DFT results

Crystal  Theory  r(Al···H) of the scissile bond in the transition structure [angstrom]  Absolute value of the transition-state imaginary frequency, frozen slab [cm^-1]  net adsorbate charge at the transition state from Bader analysis [e]  Zero-point vibrational energy correction to the forward reaction barrier [eV]
AlHF₂(ads) → AlF₂(ads) + H(ads) on Al-terminated NiAl(100)  rev-vdW-DF2  3.37  26  -1.51  -0.02